DFT results

Crystal & Case & Theory & Remark & Result \\
\hline
hydroxylated (-111) surface of monoclinic HfO$_2$ with 2.3 terminal OH/nm² and 2.3 bridging OH/nm² & band of the bend of OH bonded to Hf (one mode per cell) at the reacting site before the step O-H* + RuCp2 → O-Ru(C5H5)* + CpH, 1.3 nm² supercell & rev-vdW-DF2 & such values missed their lab check in r2SCAN+rVV10 & harmonic wavenumber 683 cm-1 \\
α-cristobalite SiO2(101) with 4.9 single silanols per nm² & O atom (in C4H12NO3Si; bonded to H and O; donating an H bond to O) of the adsorbed product of the step O-SiH2(NEt2)* + O3 → O-SiH(NEt2)(OOOH)* (earlier: SiH2(NEt2)2 binds at O-H and loses NEt2 as HNEt2), coverage 0.61 per nm² & r2SCAN ΔSCF on r2SCAN+rVV10 geometries & not checked against measurements; the product may have lower forms; less sure, as electrons probably drifted into a level that the hole pulls down & core-level O 1s binding-energy shift (relative to O bonded to O in gaseous O3) -1.90 eV; final-state (screening) part of the O 1s shift (relative to O bonded to O in gaseous O3) -1.26 eV \\